Calculated properties

Within LAK on r2SCAN geometries, an O atom (bonded to 1 In, 2 Ga and 1 Zn at 1.87 to 2.31 Å) in amorphous indium gallium zinc oxide with an atomic ratio of In:Ga:Zn = 2:1:1 (pristine structure from quench run 3) (remark: such values missed their lab check; a learned potential made the glass; the sign means little, as η is near 1) is found to have an oxygen-17 quadrupolar coupling C_Q of 3.32 MHz.
An O atom (bonded to 4 In; 2.89 Å from the defect) at an O vacancy holding two H (charge 0; as two H on metals; the missing O was bonded to 2 In and 2 Ga; nearest metals Ga at 2.1 Å, In at 2.1 Å, Ga at 2.2 Å, In at 2.5 Å and Ga at 3.3 Å) in amorphous InGaO_x (In/Ga = 3/1) was studied in r2SCAN (remark: such values missed their lab check; a learned potential made the glass), where its oxygen-17 quadrupolar coupling C_Q equals 1.90 MHz and its quadrupolar asymmetry parameter ηQ equals 0.53.